First-principles data

We ran PBE on α-quartz silica and found that its static relative permittivity is 4.6. Experiment gives SiO2 (P3221) a static permittivity of 4.3 (quartz, static). When defect chalcopyrite Al<sub>2</sub>HgSe<sub>4</sub> (I-4) (+1.5% biaxial strain parallel to (110)) is calculated with PBEsol, the static relative permittivity is 11.6.